Calculated properties

the ordered Cd0.5Hg0.5S0.5Se0.5 (11-20) surface (R3m, No. 160) (slab thickness = 6.5 Å) was studied in GGA-PBE, where its mean distance to the nearest neighbour equals 2.557 Å, its distance between the film's outermost nuclei equals 4.802 Å and its shortest distance between two atoms equals 2.486 Å. Within r²SCAN, the (010) surface of Al2AsN (Cm) (3.6 Å film) is found to have a mean distance to the nearest neighbour of 1.945 Å, a distance between the film's outermost nuclei of 3.588 Å and a shortest distance between two atoms of 1.800 Å.